First-principles data

According to HSE06-D3//r2SCAN+rVV10, Zr(NMe2)4 adsorbed on Si0.5Ge0.5(100)-(2×1), with one Cl on each dimer atom (coverage 0.82 per nm², reacted: split into ZrC6H18N3Cl (with Cl from the surface, unbound) and C2H6N (on Si), 1 Zr-N bond opened) (remark: not checked against measurements; one random arrangement of the alloy; other products may be lower) has an adsorption energy of the reacted state relative to the gas-phase molecule (negative if exothermic) of -1.73 eV.
At the vdW-DF2 level, O₃ adsorbed on TiN(111) with F occupying all sites of the next N layer (coverage 1.08 per nm², reacted: split into O2 (on Ti) and O (on Ti), 1 O-O bond opened) (remark: not checked against measurements; an idealized termination; other products may be lower) shows an adsorption energy of the reacted state relative to the gas-phase molecule (negative if exothermic) of -6.82 eV.
According to rev-vdW-DF2//r2SCAN+rVV10, SiHCl₃ adsorbed on a bare GaAs(110) slab (coverage 0.74 per nm², reacted: split into SiHCl2 (on As) and Cl (on Ga), 1 Si-Cl bond opened) (remark: the same calculation in r2SCAN+rVV10 missed its lab check; other products may be lower) has an adsorption energy of the reacted state relative to the gas-phase molecule (negative if exothermic) of -0.95 eV.
At the ωB97M-V//r2SCAN+rVV10 level, MeSH adsorbed on bare monoclinic HfO2(-111) (coverage 0.76 per nm², reacted: split into CH3S (on Hf) and H (on O), 1 S-H bond opened) (remark: not checked against measurements; other products may be lower) shows an adsorption energy of the reacted state relative to the gas-phase molecule (negative if exothermic) of -1.70 eV.
According to RPBE-D3//r2SCAN+rVV10, MoCl₅ adsorbed on a bare AlN(10-10) slab (coverage 1.08 per nm², reacted: split into MoCl4 (on Al and N) and Cl (on Al), 1 Mo-Cl bond opened) (remark: not checked against measurements; other products may be lower) has an adsorption energy of the reacted state relative to the gas-phase molecule (negative if exothermic) of -6.40 eV.
According to rev-vdW-DF2//r2SCAN+rVV10, CF on a Si(100)-(2×1) slab whose dimers each hold one OH and one H, with all OH on the same side of the row (coverage 0.85 per nm², reacted: its C on 2 Si, inserted into a surface bond, and in the surface 1 Si-Si bond opened) (remark: not checked against measurements; the surface is metastable, as it has a lower form; other products may be lower) has an adsorption energy of the reacted state relative to the gas-phase molecule (negative if exothermic) of -3.49 eV.
At the vdW-DF2 level, SiH₂Cl₂ on clean Cu(110) (coverage 0.93 per nm², reacted: split into SiH2Cl (on Cu) and Cl (on Cu), 1 Si-Cl bond opened) (remark: the same calculation in r2SCAN+rVV10 missed its lab check; other products may be lower) shows an adsorption energy of the reacted state relative to the gas-phase molecule (negative if exothermic) of -0.81 eV.
At the HSE06-D3//r2SCAN+rVV10 level, NH₂ adsorbate on chlorinated α-Al₂O₃(0001) with σ(terminal Cl) = 5.1 nm⁻² and σ(bridging OH) = 5.1 nm⁻² (coverage 0.73 per nm², reacted: NH3 (with H from the surface, unbound)) (remark: not checked against measurements; other products may be lower) shows an adsorption energy of the reacted state relative to the gas-phase molecule (negative if exothermic) of -1.49 eV.
According to HSE06-D3//r2SCAN+rVV10, NF₃ on hydroxylated bixbyite In₂O₃(111) with 3.4 bridging OH per nm² (coverage 0.56 per nm², reacted: split into NO (with O from the surface, on O) and 3 × F (on In), 3 F-N bonds opened) (remark: not checked against measurements; other products may be lower) has an adsorption energy of the reacted state relative to the gas-phase molecule (negative if exothermic) of -5.33 eV.
According to RPBE-D3//r2SCAN+rVV10, O₃ adsorbed on α-cristobalite SiO₂(101) with 4.9 Cl per nm² (coverage 0.61 per nm², reacted: O3Cl (with Cl from the surface, on Si)) (remark: not checked against measurements; other products may be lower) has an adsorption energy of the reacted state relative to the gas-phase molecule (negative if exothermic) of -0.12 eV.
According to r2SCAN+rVV10, ClF₃ on clean Pd(111) (coverage 0.95 per nm², reacted: split into Cl (on Pd) and 3 × F (on Pd), 3 Cl-F bonds opened) (remark: this method missed its lab check) has an adsorption energy of the reacted state relative to the gas-phase molecule (negative if exothermic) of -6.92 eV.
According to rev-vdW-DF2//r2SCAN+rVV10, O2 adsorbed on GaN(0001), with H on three in four of the top Ga atoms (coverage 0.95 per nm², reacted: O2H (with H from the surface, on Ga)) (remark: not checked against measurements; the slab has an unscreened polarization field; other products may be lower) has an adsorption energy of the reacted state relative to the gas-phase molecule (negative if exothermic) of -2.29 eV.
At the ωB97M-V//r2SCAN+rVV10 level, Si₂Cl₆ on clean hexagonal La₂O₃(0001) (coverage 0.83 per nm², reacted: split into Si2Cl4 (on La and O) and 2 × Cl (on La), 2 Si-Cl bonds opened) (remark: not checked against measurements; other products may be lower) shows an adsorption energy of the reacted state relative to the gas-phase molecule (negative if exothermic) of -4.75 eV.
According to rev-vdW-DF2//r2SCAN+rVV10, MoCl5 adsorbed on bare rutile SnO2(110) (coverage 0.78 per nm², reacted: split into MoCl3 (on O and Sn) and 2 × Cl (on Sn), 2 Mo-Cl bonds opened) (remark: not checked against measurements; depends on the slab's thickness; other products may be lower) has an adsorption energy of the reacted state relative to the gas-phase molecule (negative if exothermic) of -2.89 eV.
At the ωB97M-V//r2SCAN+rVV10 level, acetylacetone (enol) adsorbed on bare monoclinic ZrO2(001) (coverage 0.93 per nm², reacted: split into C5H7O2 (on Zr) and H (on O), 1 O-H bond opened) (remark: the surface is metastable, as it has a lower form; other products may be lower) shows an adsorption energy of the reacted state relative to the gas-phase molecule (negative if exothermic) of -4.15 eV.
At the RPBE-D3//r2SCAN+rVV10 level, NF₃ on hydroxylated wurtzite ZnO(0001) (5.6 bridging OH/nm²) (coverage 0.92 per nm², reacted: split into NO (with O from the surface, on O) and 3 × F (on Zn), 3 F-N bonds opened) (remark: not checked against measurements; the slab has an unscreened polarization field; other products may be lower) shows an adsorption energy of the reacted state relative to the gas-phase molecule (negative if exothermic) of -5.76 eV.
At the r2SCAN+rVV10 level, CO on InP(100)(2×2) terminated by P dimers carrying one H per dimer (coverage 0.72 per nm², reacted: its C on 2 P, inserted into a surface bond, and in the surface 1 P-P bond opened) (remark: not checked against measurements; other products may be lower) shows an adsorption energy of the reacted state relative to the gas-phase molecule (negative if exothermic) of -0.39 eV.
According to rev-vdW-DF2//r2SCAN+rVV10, InMe3 adsorbed on bare diamond(100), with symmetric dimers (2×1) (coverage 0.99 per nm², reacted: split into InCH3 (on C) and 2 × CH3 (on C), 2 In-C bonds opened) (remark: the same calculation in r2SCAN+rVV10 missed its lab check) has an adsorption energy of the reacted state relative to the gas-phase molecule (negative if exothermic) of -5.74 eV.
At the HSE06-D3//r2SCAN+rVV10 level, Ta(NMe2)5 adsorbed on Ge(100)-(2×1), with one H on each dimer atom (coverage 0.78 per nm², reacted: TaC10H31N5 (with H from the surface, on Ge)) (remark: not checked against measurements; other products may be lower) shows an adsorption energy of the reacted state relative to the gas-phase molecule (negative if exothermic) of -1.42 eV.
At the vdW-DF2 level, acetic acid vapor adsorbed on unpassivated Nb(110) (coverage 0.81 per nm², reacted: split into C2H3O (on Nb) and OH (on Nb), 1 C-O bond opened) (remark: the same calculation in r2SCAN+rVV10 missed its lab check; other products may be lower) shows an adsorption energy of the reacted state relative to the gas-phase molecule (negative if exothermic) of -3.47 eV.
According to r2SCAN+rVV10, CF2 adsorbed on bare Ru(10-10) (coverage 1.09 per nm², reacted: split into CF (on Ru) and F (on Ru), 1 C-F bond opened) (remark: this method missed its lab check; other products may be lower) has an adsorption energy of the reacted state relative to the gas-phase molecule (negative if exothermic) of -4.49 eV.
At the HSE06-D3//r2SCAN+rVV10 level, GaEt3 adsorbed on fluorinated rutile TiO2(110), with 5.2 terminal F and 5.2 bridging F per nm² (coverage 0.87 per nm², reacted: split into GaC4H10 (on F) and C2H5 (on F), 1 Ga-C bond opened) (remark: not checked against measurements; the program warned about an electronic state; a self-trapped state could be lower; the gap nearly closes, so it's sensitive to the cell and method; depends on the slab's thickness; the surface is metastable, as it has a lower form) shows an adsorption energy of the reacted state relative to the gas-phase molecule (negative if exothermic) of -1.68 eV.
At the vdW-DF2 level, PH₃ adsorbed on a bare IrO₂(110) slab (coverage 0.83 per nm², reacted: split into PH2 (on Ir and O) and H (on Ir), 1 P-H bond opened) (remark: the same calculation in r2SCAN+rVV10 missed its lab check; the thin slab distorts; other products may be lower) shows an adsorption energy of the reacted state relative to the gas-phase molecule (negative if exothermic) of -1.71 eV.
According to HSE06-D3//r2SCAN+rVV10, B₂H₆ adsorption on fluorinated bixbyite Y₂O₃(111), bridging F coverage 3.1 nm⁻² (coverage 0.52 per nm², reacted: 1 of its B on 1 O and 1 Y, 1 of its B on 1 Y, 2 of its H on 1 Y, rearranged, and in the adsorbate 1 B-H bond opened) (remark: not checked against measurements; other products may be lower) has an adsorption energy of the reacted state relative to the gas-phase molecule (negative if exothermic) of -2.04 eV.